Calculated properties

Crystal	Symmetry	System	Theory	Remark	Result
amorphous HfO2 with 6.7 F per nm²	-	C atom (bonded to 3 H and C; one of 2 alike) of intact adsorbed acetylacetone (enol), coverage 0.84 per nm²	PBEsol ΔSCF on r2SCAN+rVV10 geometries	not checked against measurements; one small patch, and a learned potential made the glass; the surface is metastable, as it has a lower form	carbon 1s core-level shift relative to C bonded to 3 H and C in acetylacetone vapour, averaged over 2 such atoms 0.36 eV
pristine Rh(111)	-	surface Rh atom (bonded to 9 Rh, and to Si of the adsorbate; level with the adsorbate-free surface's top heavy atom; one of 2 alike) beside the adsorbed product of the step SiH2Cl* → SiH2* + Cl* (earlier: SiH2Cl2 dissociates at its bond to Cl), coverage 1.01 per nm²	RPBE ΔSCF on r2SCAN+rVV10 geometries	its lab check passed, but had no case like this; the product may have lower forms	Rh 3d5/2 core-level binding energy relative to EF (calibrated against one experimental peak) 306.89 eV; Rh 3d5/2 CLS relative to the substrate component -0.33 eV
AlN	-	defect pair of a Ga dopant on an Al site and an Y dopant on an Al site, charge +1, spin 1/2, about C1 symmetry, nucleus: Al with 4 N at 1.85 to 1.95 Å, 1.95 Å from the atom with the most spin	DFT-HSE06	-	²⁷Al nuclear quadrupole coupling constant (NQCC) 11.1 MHz; asymmetry parameter η 0.41; N↑ − N↓ in the atom's Voronoi cell -0.002 electrons; PAW-sphere s spin population of the atom -0.002 electrons; p-orbital spin population in the atom's PAW sphere -0.005 electrons; d contribution to the site's PAW-sphere spin magnetisation 0.003 electrons
amorphous In-Zn oxide (In:Zn = 1:3)	-	Zn atom (bonded to 4 O and 1 H; to 5 O without the defect; 1.80 Å from the defect) at an O vacancy holding one H (charge -1; as H on metal; the missing O was bonded to 1 In and 3 Zn; nearest metals Zn at 1.9 Å, Zn at 2.1 Å, Zn at 2.1 Å, In at 2.2 Å and Zn at 3.1 Å)	LAK on r2SCAN geometries	such values missed their lab check; a learned potential made the glass; it may ionize in a larger cell; metals trap two of the electrons, and in HSE06 such forms are almost never as stable as charge +1	⁶⁷Zn quadrupolar coupling constant C_Q -12.2 MHz
α-cristobalite SiO2(101) surface with 4.9 single silanol groups per nm²	-	band of the Si-O stretch of OH bonded to Si (the higher in wavenumber of 2 such; one mode per cell) at the reacting site after the step O-SiMe3* + ZrCp(NMe2)3 → O-Zr(C5H5)(NMe2)2* + SiMe3(NMe2) (earlier: SiMe3(NMe2) binds at O-H and loses NMe2 as HNMe2), 1.6 nm² cell	r2SCAN+rVV10	not checked against measurements; the product may have lower forms	infrared band strength per cell for out-of-plane polarisation 59 km/mol
H in-diffusion saddle point at the (111)-oriented Mo surface	-	1.9 H atoms/nm², between its most stable site up to 2.15 Å deep and that 2.15 to 4.3 Å deep	rev-vdW-DF2	-	maximum atomic displacement d_max in the host 0.16 Å; energy cost of distorting the host lattice 0.27 eV
polar orthorhombic (Pca21) HfO2 with Sr on 3.12% of the cation sites and Mo on 3.12% of the cation sites	-	stress-free, one quasi-random Hf30SrMoO64 cell, single domain, axis 1 the long one and 3 along the polarization as counted from fluorite	DFT-HSE06	not checked against measurements	d33 -2.2 pm/V; d31 -11.1 pm/V; d32 -1.3 pm/V; d15 -6.6 pm/V; d24 6.1 pm/V; film piezoelectric modulus d33,f under substrate clamping, along c -4.65 pm/V
breaking of the Mo-O bond in a cluster model of MoO3, MoO2(OH)-OMoO2OH, on reaction with OH⁻ in the aqueous phase	-	4 further explicit waters, etchant at 1 mol/L, hydrolysis	LC-ωPBE-D3(BJ)/SMD//B3LYP-D4	this method missed its lab check; includes the metal's uptake of water; the metal may hold too few waters; forms with a further bridge, which can be much lower, were left out	Gibbs free energy of the reactant complex relative to the separated reactants at 25 °C -94.2 kJ/mol; Gibbs free energy of activation for Mo–O bond cleavage at 25 °C relative to the separated reactants -51.3 kJ/mol; ΔG(separated reactants → product complex) at 25 °C -74.7 kJ/mol
Ru(0001), with a quarter layer of O in hcp hollows (2×2)	-	band of the symmetric Ti-O stretch of O bonded to three Ru and Ti (mixed with the Ru-O stretch of O bonded to three Ru and Ti; one mode per cell) at the reacting site after the step TiCl4 → TiCl3* + Cl*, 1.0 nm² cell	rev-vdW-DF2	the product may have lower forms	avg. bond length (stretching bonds) 1.856 Å
theta-Al2O3	-	defect pair of a Si dopant on an Al site and H at an interstitial site, charge 0, C1 symmetry, local vibrational mode: the 3rd highest of 3, a bend or wag of H across its bonds to Si and Al	DFT-r2SCAN	-	vibrational frequency in the harmonic approximation 1327 cm^-1
substitutional B on the Ru site in amorphous Ru50Zr50	-	mean over sites	PBEsol on r2SCAN geometries	not checked against measurements; a learned potential made the glass	substitutional defect formation energy (bulk B and bulk Ru reservoirs) 0.27 eV
pristine Pt(111)	-	surface Pt atom (bonded to 9 Pt, and to 2 C of the adsorbate; 0.2 Å above the adsorbate-free surface's top heavy atom) beside intact adsorbed hexafluoroacetylacetone (enol), coverage 0.94 per nm²	RPBE ΔSCF on r2SCAN+rVV10 geometries	its lab check passed, but had no case like this	Pt 4f7/2 core-level binding energy relative to EF (calibrated against one experimental peak) 71.55 eV; Pt 4f7/2 CLS relative to the substrate component 0.49 eV
GaAs	-	Co at an interstitial site, charge +1, spin 1, about Td symmetry, nucleus: Co with 4 Ga at 2.57 Å and 6 As at 2.83 Å, part of the defect and with the most spin	DFT-HSE06	transition-metal guests' couplings missed their lab check; the orbital term is left out, and may be large	⁵⁹Co principal hyperfine coupling constant (smallest in magnitude) -136 MHz; principal component of A(⁵⁹Co) with intermediate magnitude -136 MHz; largest-magnitude principal value of the ⁵⁹Co hyperfine tensor -136 MHz; cobalt-59 Fermi contact coupling due to core polarisation -238 MHz
MoSi2	I4/mmm	Mn diffusing by the vacancy mechanism, on Mo's site, paired with a vacancy of Mo, rich limits set by the pure elements or spontaneous vacancies, ignoring other compounds	RPBE on r2SCAN geometries	the same calculation in r2SCAN missed its lab check; may not be converged with the cell's size; an upper bound; a lower path may be missing; diffusion in real samples may be far faster	diffusion activation energy at the equilibrium vacancy concentration under Mo-rich conditions 9.27 eV; diffusion activation energy at the equilibrium vacancy concentration under Si-rich conditions 7.89 eV
Ni(CO)4 adsorbed on the Ni/Si-terminated (111) surface of NiSi precovered with Ni at 7.8 nm⁻²	-	1.16 nm² cell	rev-vdW-DF2	an adsorbed state may be short-lived; it may split as it lands	net Bader charge of the adsorbate -0.66 e; work function shift upon adsorption 0.31 eV; upper end of the adsorbate's harmonic vibrational spectrum 2053 cm^-1
RuTi	Pm-3m	interstitial C diffusion	r2SCAN+rVV10 + harmonic transition-state theory on rescaled r2SCAN geometries and vibrations	not checked against measurements	log10 diffusivity (m²/s, T = 100 °C) -30.8; log10 diffusivity (m²/s, T = 400 °C) -19.9; log10 diffusivity (m²/s, T = 800 °C) -14.9; Arrhenius activation energy Ea of diffusion at 400 °C 1.81 eV; log10 of the diffusion pre-exponential factor D0 (m²/s) at 400 °C -6.4
otherwise H-terminated Si(111)	-	band of the twist of SiH2 bonded to two Si (mixed with the rock of SiH3 bonded to Si; one mode per cell) at the reacting site after the step Si2H6(g) → Si2H5* + H* (at two neighbouring top atoms (bare Si and bare Si)), 1.2 nm² cell	DFT-PBEsol	not checked against measurements; the product may have lower forms	infrared band strength per cell for out-of-plane polarisation 1.8 km/mol
beta-Ga2O3	C2/m	Mg on Ga's site next to Mg on Ga's site, charge 0, spin 1, on the Ga site with 4 O at a mean 1.84 Å and the Ga site with 6 O at a mean 2.00 Å, about C1 symmetry, nucleus: O with 1 Ga at 1.88 Å and 2 Mg at 1.97 to 2.08 Å, with the most spin	DD-PBE0 on HSE06 geometries	-	¹⁷O isotropic hyperfine coupling constant -28.8 MHz; anisotropic ¹⁷O hyperfine coupling constant b (A∥ = a + 2b) -61.4 MHz; ¹⁷O quadrupole coupling constant -12.8 MHz; N↑ − N↓ in the atom's Voronoi cell 0.804 electrons
bilayer of PtSSe (Se-Pt-S from the bottom) on H-MoTe2 with its upper layer shifted 5/6 of the cell's long diagonal from AbA AcB stacking	-	sites lettered from the bottom, anions in capitals, strained to a common lattice, AbA BaC is at 1/3	r2SCAN+rVV10	not checked against measurements	stacking energy relative to AbA BaC 58.22 meV per unit cell; spacing of the atomic planes bounding the van der Waals gap 3.776 Å; electrostatic potential jump from the vacuum below to the vacuum above -811.0 mV
[Sn(C6H4O2)(OH)3(H2O)]⁻ in aqueous solution	-	octahedral, singlet, ligand bound by 2 phenolic O; ligand, in any protonation state: catecholate	B3LYP-D4/C-PCM with no outer waters	-	largest harmonic wavenumber 3818 cm^-1
amorphous gallium zinc oxide with an atomic Ga:Zn ratio of 5:1	-	Ga atom (bonded to 4 O; 3.90 Å from the defect) at an O vacancy holding one H (charge -1; as H on metal; the missing O was bonded to 3 Ga; nearest metals Ga at 1.8 Å, Ga at 1.8 Å, Ga at 2.5 Å, Ga at 3.4 Å and Ga at 3.7 Å)	DFT-r2SCAN	not checked against measurements; a learned potential made the glass; metals trap two of the electrons; without the cell's charged background, about 0.2 eV higher per unit of positive charge; with the core hole its sign may differ	initial-state chemical shift of the Ga 1s binding energy from its mean in the defect-free film -0.12 eV; initial-state Ga 1s core-level binding energy shift relative to the same atom in the defect-free structure -0.08 eV
isolated GaN(0001) slab of 6 cation planes built from the P6_3mc wurtzite phase	-	2×2 cell, with 2 × (OH⁻ added on the positive face and H⁺ added on the negative face) per 35 Å² cell	LDA on r2SCAN+rVV10 geometries	not checked against measurements; unsure, as the film's gap is nearly or fully closed in r2SCAN+rVV10; sensitive to the arrangement of H	vacuum-level shift on going from the negatively to the positively polarised face -2.62 eV
gas-phase dissociation Al(MeCp)Me2 → Al(MeCp)Me + CH3	-	-	CCSD(T)//ωB97X-D3(BJ)	not checked against measurements	bond strength (BDE, 0 K) 3.30 eV
WO3	P21/c	interstitial Ni	DFT-r2SCAN	a lower state may be missing; this charge state isn't settled	Ni local moment for q = +3 (PAW sphere) 0.75 μB; Ni local moment for q = +2 (PAW sphere) 1.66 μB; Ni local moment for q = 0 (PAW sphere) 1.64 μB